Computed values

r2SCAN+rVV10 predicts that wurtzite GaN with Mg on 8.33% of the cation sites and Ge on 8.33% of the cation sites (stress-free, one quasi-random Ga40Mg4Ge4N48 cell) has a crystal volume per cation-sublattice site of 22.79 Å3, a c/a ratio of 1.627 and a mean wurtzite u value of 0.3773. RPBE//rev-vdW-DF2 predicts that a PhEt overlayer on Ru(10-11) (1.59 nm² cell, PhEt: ethylbenzene) (remark: not checked against measurements; at best metastable in rev-vdW-DF2; a forced packing, past saturation) has an average E_ads at 3.2 adsorbates/nm², negative for exothermic adsorption of 0.89 eV. rev-vdW-DF2//r2SCAN+rVV10 gives the reaction GeH3* → GeH2* + H* (decomposition of an adsorbed fragment; the group's H moves to a surface Ge atom that is bonded to its site, and its Ge atom bonds to a surface Ge atom that is bonded to its site) at neighbouring atoms of two dimers in one row (Ge-GeH3 and Ge-H) on otherwise clean germanium (001)-(2×1) surface (in-plane supercell area 2.56 nm²) (remark: not checked against measurements) a reaction energy for forming the product at the most favorable site found of -0.22 eV. r2SCAN predicts that a Ga atom (bonded to 4 O at 1.85 to 1.90 Å) (the higher in coupling of 2 such) in a-InGaZnO (In:Ga:Zn = 2:2:1) (defect-free quenched configuration #7) (remark: such values missed their lab check; a learned potential made the glass) has a nuclear quadrupole coupling constant C_Q of ⁷¹Ga of 13.6 MHz and an electric-field-gradient (EFG) asymmetry η of 0.32. r2SCAN gives O-deficient antipolar orthorhombic (Pbca) HfO2 with 3.12% of the O sites vacant, uncompensated (variable-cell relaxation to zero stress, Hf32O62 supercell) (remark: not checked against measurements) a computed energy band gap (counting any defect levels) of 1.65 eV. transition-state theory on rev-vdW-DF2//r2SCAN+rVV10 predicts that the etch step (*O)3TiF + H2O(g) → (*O)2TiF(OH)···*OH (H2O adding across the Ti-O back bond; Ti in place of the reacting Si atom) on α-cristobalite SiO2(101) slab terminated by 4.9 single Si–OH groups per nm² of surface (A_cell = 1.63 nm²) (remark: r2SCAN+rVV10 missed its lab check on barriers) has a log10 of the reaction rate per free site in s⁻¹ from the gas phase at 1 Torr and 25 °C of 1.4, a log10 of the reaction rate per free site in s⁻¹ from the gas phase at 1 Torr and 250 °C of 1.7, a log10 of the reaction rate per free site in s⁻¹ from the gas phase at 1 Torr and 600 °C of 1.9, a log10 of the rate constant in s⁻¹ for passage from the adsorbed state through the TS at 25 °C of 3.8, a log10 of the rate constant in s⁻¹ for passage from the adsorbed state through the TS at 250 °C of 7.8 and a log10 of the rate constant in s⁻¹ for passage from the adsorbed state through the TS at 600 °C of 9.9. scalar-relativistic PBE0 gives a single gas-phase pair of neutral K and Tc atoms (lowest electronic state found, relative to the separated-atom limit) (remark: not checked against measurements) an energy relative to the separated atoms at R = 0.6 Å of 841.2 eV, an energy relative to the separated atoms at R = 0.7 Å of 510.0 eV, an energy relative to the separated atoms at R = 0.8 Å of 308.0 eV, an energy relative to the separated atoms at R = 0.9 Å of 187.0 eV, an energy relative to the separated atoms at R = 1 Å of 118.2 eV and an energy relative to the separated atoms at R = 1.1 Å of 76.34 eV. scalar-relativistic r2SCAN predicts that a single gas-phase pair of neutral V and Ge atoms (different orbitals for different spins, lowest state found) has a N_α − N_β at R = 0.25 Å of 1, a N_α − N_β at R = 0.3 Å of 1, a N_α − N_β at R = 0.35 Å of 1, a N_α − N_β at R = 0.4 Å of 1, a N_α − N_β at R = 0.45 Å of 1 and a N_α − N_β at R = 0.5 Å of 1. optB88-vdW//rev-vdW-DF2 gives an adlayer of NH2 on Si-terminated PtSi(011) (axes b < a < c) (slab cell with a surface area of 1.58 nm²) (remark: not checked against measurements; the surface itself rearranges; at best metastable in rev-vdW-DF2; may be far too high, as forms that rebuild the surface were set aside) an average formation energy per adsorbate at a coverage of 12.7 nm⁻², relative to gas-phase NH3 and H2 of -0.21 eV and an average formation energy per adsorbate at a coverage of 13.3 nm⁻², relative to gas-phase NH3 and H2 of 0.02 eV. r2SCAN+rVV10 gives an antipolar o-Hf0.5Zr0.5O2 (100) film (Pbca, freestanding, 4 cation layers thick) (indices defined for lattice constants 10.0, 5.2, 5.1 Å, hafnium and zirconium occupying alternate planes, nothing adsorbed) (remark: not checked against measurements) a CN_eff (cation layer 1 from the surface, two-face average) of 5.4 and a CN_eff (cation layer 2 from the surface, two-face average) of 6.8. r2SCAN-D4//ωB97X-D3(BJ) predicts that the reaction IrF2Cl2(g) → IrF2Cl(g) + Cl(g) (remark: not checked against measurements) has an energy required to break the bond at T = 0 K of 3.03 eV. PBEsol predicts that the 60° 1/2⟨110⟩ dislocation in Pd in Fm-3m, No. 225 (b ∥ ⟨110⟩ with b = 1/2⟨110⟩, ξ ∥ ⟨110⟩, (111) glide plane, periodic array of dipoles with cores spaced 24 Å) (remark: not checked against measurements) has an E_core + E_el per unit length of dislocation of 0.641 eV/Å, an elastic energy prefactor Kb²/(4π) of the dislocation line of 0.319 eV/Å and an excess volume per unit length, ΔV/L of 2.5 Å³/Å. detailed balance with unit sticking on rev-vdW-DF2 gives Ti(N(CH3)2)4 adsorbed on Al-terminated γ-TiAl(110) (remark: this method missed its lab check on binding energies) a log10 of the rate constant for desorption in s⁻¹ at 200 °C of 6.8, a log10 of the rate constant for desorption in s⁻¹ at 300 °C of 9.5 and a log10 of the rate constant for desorption in s⁻¹ at 400 °C of 11.3. DD-r2SCAN gives gold at the silicon position in 4H-SiC (ground-state configuration in each charge state) (remark: not checked against measurements) a donor level (+/0) above E_v of 0.67 eV, a pressure derivative of the (+1/0) level position above the valence-band maximum of 5 meV/GPa and a rate of change with pressure of E_C − E_T for the (+1/0) level of -2 meV/GPa. transition-state theory on optB88-vdW//r2SCAN+rVV10 gives the reaction C4H9S* + H2O → BuSH + OH* at a full inhibitor layer of butanethiol (bound by BuSH + OH* → C4H9S* + H2O; 4.1 per nm²) on amorphous WO3 with 4.1 OH/nm² (model of the native oxide on W) (1.46 nm² supercell, gas pressure 10 Pa) (remark: r2SCAN+rVV10 missed its lab check on layers' densities and losses; one patch of a glass that a learned potential made; with estimated vibrations) a −k_B d ln k_des/d(1/T) of the gaseous product at 250 °C of 0.67 eV and a common logarithm of k_des in s⁻¹ for the volatile product at 250 °C of 10.0. scalar-relativistic ωB97M-V predicts that a single gas-phase pair of neutral Ta and Tl atoms (lowest electronic state found, relative to the separated-atom limit) (remark: not checked against measurements; lacks spin-orbit coupling, which matters here) has an energy relative to the separated atoms at R = 1.2 Å of 138.3 eV, an energy relative to the separated atoms at R = 1.3 Å of 91.39 eV, an energy relative to the separated atoms at R = 1.4 Å of 61.05 eV, an energy relative to the separated atoms at R = 1.5 Å of 41.03 eV, an energy relative to the separated atoms at R = 1.6 Å of 27.66 eV and an energy relative to the separated atoms at R = 1.8 Å of 12.27 eV.